Calculated properties

Calculations on a Si dangling bond (backed by three Si, a centre of the Pb family) near the interface of SiO2 layer on Si(110) (model no. 2) (1.2 Å into the Si from interface 1) with DFT-HSE06 (remark: one site in one model; this method missed its lab check) yield an A_iso(29Si) of the atom with the highest spin population, q = 0 of -227.4 MHz.